Within HSE06 ΔSCF on r²SCAN+rVV10 geometries, a Si atom (in C7H18NSi, which has no bond to the surface; bonded to N and 3 C) of reacted trimethyl(pyrrolidino)silane (turned into C7H18NSi (with H from the slab, with no bond to the surface)) on amorphous SiO2 with 4.1 OH per nm² (coverage 0.69 per nm²) (remark: not checked against measurements; one small patch, and a learned potential made the glass; the surface is metastable, as it has a lower form; other products may be lower) is found to have a core-level Si 2p3/2 binding-energy shift (relative to Si bonded to N and 3 C in gaseous SiMe3(NC4H8)) of 1.36 eV.